Calculated properties

Q: What does r²SCAN+rVV10 give for Ni<sub>5</sub>AsTe<sub>2</sub> (I4/mmm)?
A: The density of states within about 0.2 eV of the Fermi level is 0.669 states/eV per atom.

Task: estimate the HSE result for the (100) NbMo<sub>2</sub>Al<sub>8</sub> surface (C2/m) (4.5 Å thick).
Answer: density of states within about 0.2 eV of the Fermi level 0.280 states/eV per atom

Task: estimate the r²SCAN+D3(BJ)-ATM result for the (101) Y<sub>3</sub>AgZn<sub>2</sub> surface (P4/mmm) (10.1 Å thick).
Answer: density of states within about 0.2 eV of the Fermi level 0.905 states/eV per atom

Task: estimate the r²SCAN result for a (001) thin film of Au<sub>2</sub>Cu<sub>3</sub>Al<sub>2</sub> (thickness: approx. 13 Å, indexing: ordered cell).
Answer: density of states within about 0.2 eV of the Fermi level 0.359 states/eV per atom